Calculated properties

MnP-type FeAs (space group Pnma), +1.5% biaxial strain in the (001) plane by PBEsol (remark: doubtful) → density of states within about 0.2 eV of the Fermi energy 0.370 states/eV per atom, total energy per atom referenced to zero strain 5.261 meV/atom